First-principles data

Compound & Space group & Case & Functional & Remark & Result \\
\hline
4H-carborundum & - & substitutional Sc impurity at the Si site paired with F at an interstitial site, 4H polytype, charge 0, C1 symmetry, local vibrational mode: the only one, mainly a stretch of C-F & HSE06 at r2SCAN's lattice & - & ν_harm 1087 cm-1 \\
SiO2 on (001) silicon (model 2) & - & Si dangling bond (backed by three Si, a centre of the Pb family) near the interface, 1.1 Å into the Si from interface 1, total charge +1, reaction: Si-H → bare Si + H in a nearby bond & r²SCAN & one path at one site in one model; the same calculation in HSE06 missed its lab check & barrier height for the reverse reaction 0.69 eV \\
reaction 1/3 Ru3(CO)12(g) + Al(CH3)3(g) → RuAl(s) + 3/2 C2H6(g) + 4 CO(g) & - & - & rev-vdW-DF2 & this method missed its lab check, putting depositions too far uphill & reaction energy from total electronic energies 1.00 eV; ΔG at 200 °C with each gas at 1 bar -1.62 eV; ΔG at 300 °C with each gas at 1 bar -2.14 eV; ΔG at 400 °C with each gas at 1 bar -2.64 eV \\
Sr/Nb co-doped tetragonal ZrO2 (P42/nmc) with 6.25% Sr and 12.5% Nb on the cation sites & - & σ = 0, single SQS configuration, Zr26Nb4Sr2O64 & LDA & not checked against measurements; the tetragonal cell is distorted, and is tetragonal only on average & shortest pseudocubic lattice parameter 5.049 Å; second-longest pseudocubic lattice parameter 5.064 Å; longest pseudocubic lattice constant 5.129 Å \\
cubic La2O3 & Ia-3 & interstitial P & DD-RSH-CAM & a lower state may be missing; this method missed its lab check & highest stable charge q 5 e; lowest stable charge state q -3 e \\
aqueous reaction SiF3-NHSi(NH2)3 + F⁻ (Si–N cleavage, SiN_x cluster model) & - & 3 added explicit waters, c(etchant) = 1 mol/L, along the associative path & r2SCAN-D4/SMD//B3LYP-D4 & this method missed its lab check; ωB97M-V's Si-N barriers are far below those from measured etch rates & Gibbs energy of activation at 25 °C taken as the largest increase from the reactants or any preceding minimum 38.5 kJ mol⁻¹; log10 of the Eyring rate constant per bond (s⁻¹) at 25 °C and 1 M etchant 6.0 \\
decomposition of NH3* to NH2* + H* on the (321) surface of molybdenum precovered with ethylbenzene at 1.2 molecules per square nanometer & - & 1.67 nm² cell, PhEt: ethylbenzene & harmonic transition-state theory on optB88-vdW//rev-vdW-DF2 & the same calculation in rev-vdW-DF2 missed its lab check on clean surfaces' barriers & 200 °C forward rate constant, log10(k/s⁻¹) 7.2; 300 °C forward rate constant, log10(k/s⁻¹) 8.0; 400 °C forward rate constant, log10(k/s⁻¹) 8.5; log10 of the reverse rate constant in s⁻¹ at 300 °C, per site at unit coverages -4.7 \\
solid C14H29BN2 (SMILES C#CB(N(C(C)C)C(C)C)N(C(C)C)C(C)C) & - & molecular lattice, primitive orthorhombic, sp. gr. Pbca, Z = 8 & r2SCAN+rVV10//rev-vdW-DF2 & the same calculation in rev-vdW-DF2 missed its lab check on differences between like compounds & E_sub (no ZPE or thermal corrections) 105.1 kJ mol⁻¹; sublimation enthalpy at 298 K from the static energy with a −2RT correction 100.2 kJ mol⁻¹ \\
melt-quenched amorphous InGaZnO4 (quench rate 270 K/ps) & - & In atom (with a share of the trapped electrons; neighbours O at 2.11, 2.11 and 2.19 Å; nearest metal Ga at 2.62 Å; 1.33 Å from the defect) at an O vacancy with one H 2.7 Å away (charge -1; as H on metal; the missing O was bonded to 1 In, 1 Ga and 1 Zn; the metals nearest to the vacant site are In at 1.3 Å, Ga at 1.6 Å, Zn at 2.7 Å, In at 3.1 Å and Ga at 3.4 Å) & LAK on r2SCAN geometries & such values missed their lab check, which had only other elements; a learned potential made the glass; metals trap two of the electrons, and in HSE06 such forms are almost never as stable as charge +1 & ¹¹⁵In quadrupolar coupling constant C_Q -295 MHz; EFG asymmetry parameter η 0.58 \\
non-crystalline HfO2 layer over a non-crystalline In3GaZn2O8 underlayer & - & O atom (bonded to 2 Hf at 2.03 to 2.04 Å and 1 Zn at 2.07 Å; 2.4 Å from the defect's centre; 1.5 Å into the amorphous HfO2 from the interface) at an O vacancy with added NH (charge 0; 0.1 Å into the amorphous In3GaZn2O8 from the interface) in a stack & HSE06 ΔSCF & atoms' shifts narrowly missed their lab check; one small model of the interface; a lower structure may be missing & O 1s core-electron binding energy shift (ΔCEBE), zeroed at the interior average of the amorphous HfO2 film without the defect -0.85 eV \\
wurtzite gallium mononitride & P63mc & substitutional Cd impurity at the Ga site paired with a Ga vacancy, net spin moment: 2 μB for charge 0, 3 μB for charge -1, metastable defect configuration for charge 0 & HISS & the same atoms are lower as another defect; may be a broken-symmetry spin state; the spin is unsure; the carrier changes its orbital on the way; such barriers missed their lab check, and real ones can be far lower & ΔEb for h⁺ capture (Marcus), initial charge state -1 0.29 eV \\
amorphous In-Ga-Zn oxide (In:Ga:Zn = 3:1:1) & - & O atom (of a hydroxyl; neighbours In at 2.10 Å (which has 6 O), In at 2.11 Å (5 O), In at 2.25 Å (6 O); H at 0.991 Å; 0.99 Å from the defect) at interstitial H (charge +1; as a hydroxyl; nearest metals In at 2.3 Å, In at 2.6 Å, In at 2.7 Å, In at 2.9 Å and In at 3.3 Å), 1 eV broadening, energy scale calibrated to ZnO's measured peak & LAK with a full core hole on r2SCAN geometries & such values missed their lab check; a learned potential made the glass; includes a lasting rearrangement of the glass & O K-edge absorption onset at a cross section of 0.25 Mb 533.66 eV; centre of gravity of the oxygen K-edge X-ray absorption spectrum over 528–548 eV 539.85 eV; position of the 1st of 3 absorption peaks at the O K edge 536.2 eV; energy position of oxygen K-edge XANES peak 2 of 3 539.3 eV; hν at O K-edge XAS peak 3 of 3 541.4 eV \\
polar orthorhombic Hf0.5Zr0.5O2 (space group Pca2_1) with 6.25% of the cations replaced by La and 3.12% of the anions replaced by H & - & σ = 0, single SQS configuration, Hf15Zr15La2O62H2 & r²SCAN & not checked against measurements & average high-frequency dielectric constant ε∞ 4.87 \\
wurtzite aluminium nitride & P63mc & aluminum–nitrogen divacancy, spin magnetic moments of 0 and 1 μB in charge states 0 and -1, respectively & r²SCAN & a lower electronic state was found; such energies were too low in their lab check & Eem for electron capture at q = 0 (vertical, if radiative) 1.81 eV; vertical photoionisation energy for electron release from charge state -1 4.15 eV; vertical emission energy for radiative hole capture at charge state -1 0.75 eV; vertical photoionization energy for hole emission from charge state 0 3.10 eV \\
TiN(100) (clean surface) & - & Si atom (in CH3Cl2Si; bonded to C and 2 Cl, and to Ti of the surface) of reacted SiMeCl3 (split into CH3Cl2Si (on Ti) and Cl (on Ti)), surface coverage 0.86 nm⁻² & PBEsol ΔSCF on r2SCAN+rVV10 geometries & its lab check passed, but had no case like this; other products may be lower & binding energy of the Si 2p3/2 photoemission line (zero at the Fermi level, calibrated using one measured line) 101.17 eV \\
an NbOI2-type monolayer of NbOI2 & - & at +4% strain along the metal-oxygen chain axis with the other axis held, relaxed from a polar start & r²SCAN & not checked against measurements & lattice constant along the M–O chain axis 4.072 Å; cell length along the halogen-bridged axis 7.550 Å; vertical distance between the topmost and bottommost atoms 4.56 Å; metal–metal dimerization (long minus short M–M distance across the halogen bridges) 1.266 Å; in-plane component of the 2D polarization 219 pC/m; mean effective charge of a metal cation over its polar off-centre shift 8.0 e \\
monoclinic gallium sesquioxide & - & substitutional Mo impurity at the Ga site, 6-coordinate Ga site, mean Ga–O bond length 2.00 Å, spin-only moments 1 μB (charge +2) and 2 μB (charge +1) & HSE & such values missed their lab check & emission bandwidth at 0 K for electron capture by a center of charge +2 0.54 eV \\
ScF3(100) at its fivefold site & - & reaction Sc* + 3 F* + 2 Zn(C2H5)2(g) → Sc vacancy + ScF(C2H5)2(g) + 2 ZnF(C2H5)(g) at a top Sc atom (originally bonded to 5 F), 1.62 nm² cell & ωB97M-V//r2SCAN+rVV10 & r2SCAN+rVV10 missed its lab check on which materials etch; includes a rearrangement of the surface; the vacancy's form may be peculiar to r2SCAN+rVV10 & overall reaction energy per atom removed 8.17 eV \\
OH-terminated m-ZrO2(-111) (4.5 bridging OH nm⁻²) & - & C atom (bonded to H, 2 C and Hf; one of 8 alike) of intact adsorbed Hf(MeCp)2Me(OMe), surface coverage 0.75 nm⁻² & PBEsol ΔSCF on r2SCAN+rVV10 geometries & not checked against measurements & core-level C 1s binding-energy shift (relative to C bonded to H, 2 C and Hf in gaseous Hf(MeCp)2Me(OMe), a mean over 8 such atoms) -0.70 eV \\
α-quartz SiO2(10-10) with 7.6 vicinal silanols per nm² & - & W atom (in F5W; bonded to 5 F, and to O of the surface) of the adsorbed product of the step O-H* + WF6 → O-WF5* + HF, coverage 0.76 per nm² & r2SCAN ΔSCF on r2SCAN+rVV10 geometries & not checked against measurements; the product may have lower forms; less sure, as electrons probably drifted into a level that the hole pulls down; less sure for a transition metal in a compound & W 4f7/2 CLS relative to W coordinated to 6 F in an isolated WF6 molecule -1.92 eV; core-hole screening part of the W 4f7/2 CLS relative to W coordinated to 6 F in an isolated WF6 molecule -1.40 eV \\
the reaction Al(CH3)3* → Al(CH3)2* + CH3* on Al-terminated γ-TiAl(110) precovered with 17.5 F per nm² & - & 1.37 nm² cell & r2SCAN+rVV10//rev-vdW-DF2 & the same calculation in rev-vdW-DF2 missed its lab check on clean surfaces' barriers; the layer has a lower arrangement that the search missed; the barrier may be too high, as the path starts above the reactants' lowest state; the surface itself rearranges; the search may have missed a lower arrangement of the layer; may include a further rebuilding of the surface; the slab's lower magnetic state isn't used; it binds differently on the clean surface & ΔEa,app (covered − clean), with gas-phase reference states 0.87 eV \\
the gas-phase protolysis SnCl4 + HN(CH3)2 → Sn(N(CH3)2)Cl3 + HCl & - & - & PBE0-D3(BJ)//ωB97X-D3(BJ) & the same calculation in ωB97M-V missed its lab check on activation energies; the saddle lies below the separated products & activation enthalpy ΔH‡ at 298 K for the singlet pathway from isolated reactants 26.4 kJ mol⁻¹ \\
the reaction CH3CNCH3* → CH3CNCH2* + H* on Co/Si-terminated CoSi2(110) & - & - & r2SCAN+rVV10//rev-vdW-DF2 & not checked against measurements & energy change of the surface reaction, each species adsorbed on its own 0.26 eV \\
elemental silicon-I & - & As substitutional paired with a S substitutional, charge 0, Cs but nearly C3v symmetry, atom: the defect's S, with 3 Si as neighbours & PBEsol at r2SCAN's lattice & - & Einstein frequency along the stiffest axis (all other atoms fixed, 64-site supercell, single k-point) 289 cm-1 \\
hydroxylated α-Al2O3(0001), with 15.3 bridging OH per nm² & - & band of the antisymmetric Hf-O stretch of O bonded to two Al and Hf (mixed with the Al-O stretch of O bonded to two Al and Hf; one mode per cell) at the reacting site after the step O-H* + O-Hf(OH)3* → (O)2Hf(OH)2* + H2O (earlier: HfCl4 binds at O-H and loses Cl as HCl, then H2O replaces the grafted group's Cl with OH, releasing HCl (three times)), 1.4 nm² cell & GGA-PBEsol & such values missed their lab check in r2SCAN+rVV10; the product may have lower forms; less sure, as it couples to atoms that were held & ν̃_harm 727 cm-1 \\
Al8SbAs7 & F-43m & Ni on Al's site, an ordered alloy, on the 16e site with 3 As + 1 Sb neighbours at a mean 2.49 Å & r²SCAN & - & shortest Ni–As bond length, q = -1 2.36 Å; displacement of Ni from the lattice site in charge state -1 0.14 Å \\
cubic scandium sesquioxide & Ia-3 & Sc vacancy paired with H at an interstitial site, charge -2, C1 symmetry, local vibrational mode: the 3rd highest of 3, a bend or wag of H across its bond to O & r²SCAN & - & KE(defect H)/KE(mode) 0.66; fraction of the mode's kinetic energy on one O atom 0.98 Å from the defect H atom 0.08; fractional contribution to the mode kinetic energy from an O atom in the neighbourhood of the defect 0.03; angle of the mode eigenvector to a ⟨100⟩ axis at the defect's hydrogen atom 22 deg \\
amorphous Ga-Zn oxide (Ga:Zn = 1:1) & - & Ga atom (bonded to 4 O at 1.86 to 1.92 Å), defect-free, quenched sample 6 & HSE06 on r2SCAN geometries & such values missed their lab check; a learned potential made the glass & gallium-71 quadrupolar coupling C_Q -16.3 MHz \\
polar o-phase (Pca21) Hf0.5Zr0.5O2 (111) layer between two grounded Rh (111) contacts & - & 6 cation planes thick, ordered alloy, fcc Rh strained to fit the film, abrupt single-domain model, polarization counted from cubic fluorite, with 1/2 O added for each outermost cation at its top interface, polarized toward the top interface & PBEsol with a finer k-mesh on r2SCAN+rVV10 geometries & the same calculation in HSE06 missed its lab check & electron injection barrier at the electrode from which the polarization points away 1.91 eV; conduction-band offset from the electrode Fermi level (P toward the interface) 2.48 eV; hole barrier height for polarization directed away from the interface 2.12 eV; hole Schottky barrier height with polarization pointing toward the interface 1.55 eV \\
atomic N adsorbed on Ir(211) precovered with 3.7 CHC per nm² & - & 1.09 nm² cell & optB88-vdW//rev-vdW-DF2 & the same calculation in rev-vdW-DF2 missed its lab check on clean surfaces; the search may have missed a lower arrangement of the layer & reaction energy of formation from gaseous NH3 and gaseous H2 0.92 eV; change in adsorption energy relative to the clean surface (positive = weaker binding) 0.74 eV \\
N diffusion along the coherent interface of Ir(111) with Ru(0001) & - & 1:1 coincidence cell, rotation angle 0°, Ru strained by 0.5% and 0.5% & r²SCAN & this method missed its lab check; an idealized interface & E(substitutional N) − E(most stable N state there) 1.12 eV; energy difference between interstitial N and the most stable state of N there 0.00 eV \\
beta-trisilicon tetranitride & - & substitutional P impurity at the Si site paired with a substitutional Ti impurity at the Si site, charge +1, atom: Ti with 4 N at 1.86 to 1.94 Å, part of the defect & r²SCAN & - & net Bader charge on Ti in the ground state 2.05 e \\